DFT results

Crystal & Space group & Method & Result \\
\hline
BaCa$_{6}$O(AsO$_{4}$)$_{4}$ & R$\bar{3}$m & r2SCAN & bulk modulus B$_{0}$ 92 GPa \\
MgAuZn$_{4}$ & Cmcm & r2SCAN & density of states at the Fermi level with spin-orbit coupling 0.29 per eV per atom \\
BaMg$_{7}$Al$_{5}$ & Imm2 & r2SCAN & PDOS(E$_{F}$) of barium 5d orbitals per eV per atom of Ba 0.53; PDOS(E$_{F}$) of aluminum 3p orbitals per eV per atom of Al 0.39 \\
Ti$_{4}$Ni$_{2}$Pt$_{3}$ & C2/m & r2SCAN & theoretical band gap 0.00 eV \\
RaPdF6 & R-3m & r2SCAN + spin-orbit coupling & spin splitting ΔE$_{VB}$ 0.00 meV; spin-splitting coefficient α$_{VB}$ 0.00 eV Å; spin-splitting energy ΔE (CB) 0.00 meV; CB spin-splitting coefficient α 0.00 eV Å \\
BaNd$_{2}$Mo$_{4}$O$_{16}$ & C2/c & r2SCAN & electron effective mass at 4° from the a axis 6.4 m0; electron effective mass along the b axis 22 m0; electron effective mass m$_{e}$* at 4° from the (001) normal 36 m0 \\
Ti4Mn3Rh & Pmmm & r2SCAN & ε″ (interband, 3 eV) 23; ε″ (interband, 5 eV) 12 \\
HfFeSi & P$\bar{6}$2m & r2SCAN & shortest Fe–Si bond length 2.41 Å; shortest Hf–Si bond length 2.67 Å \\
RhF$_{3}$ (rhodium trifluoride) & R$\bar{3}$c & r2SCAN & average volume of rhodium atoms by Bader partitioning 11.7 Å3; average volume of fluorine atoms by Bader partitioning 11.7 Å3 \\
Sr$_{3}$W$_{2}$O$_{9}$ & R$\bar{3}$c & r2SCAN shifted to the HSE06 gap & n(E ⊥ c) at 589 nm 2.11; n (E ∥ c, λ = 589 nm) 1.99 \\
LaYNi$_{10}$ & Pmmm & r2SCAN & volume per atom 13.6 Å³ per atom \\
Zr4CoNiBi2 & Pm & r2SCAN & net magnetic moment μ 0.00 μ_B/atom \\
C$_{16}$H$_{20}$INO$_{2}$ & P$\bar{1}$ & r2SCAN+rVV10 & shortest H–O bond length 0.97 Å; shortest C–H bond length 1.08 Å; shortest C–N bond length 1.35 Å; shortest C–O bond length 1.35 Å; shortest C–C bond length 1.36 Å; shortest H–I bond length 2.70 Å \\
Li6ZnI8 & Fm-3m & r2SCAN+rVV10 & ⟨q$_{Bader}$⟩(Li) 0.91 e; ⟨q$_{Bader}$⟩(Zn) 0.91 e; ⟨q$_{Bader}$⟩(I) -0.79 e \\
Rb$_{2}$Hg$_{3}$Br$_{8}$ & C2/m & r2SCAN+rVV10 & per-atom electron population of the occupied Rb(4p) states 6.0; rubidium 4p band centre (filled states only, valence band top at zero) -9.22 eV; per-atom electron population of the occupied Hg(5d) states 9.9; mercury 5d band centre (filled states only, valence band top at zero) -5.48 eV; per-atom electron population of the occupied Br(4p) states 5.6; bromine 4p band centre (filled states only, valence band top at zero) -1.20 eV \\
RhPt2Zn & Cmmm & r2SCAN & absorption cross section per particle volume (C$_{abs}$/V) for a small sphere immersed in water, 400 to 700 nm 15 μm²/μm³; absorption cross section per particle volume (C$_{abs}$/V) for a small sphere immersed in water, 700 to 1350 nm 2.7 μm²/μm³ \\